We ran r2SCAN+rVV10 on a single S atom interacting with a perfect free-standing monolayer of 1H-WS2 (remark: barely checked against measurements) and found that its BE at the most stable site (vs. gas-phase atom, positive if bound) is 1.84 eV.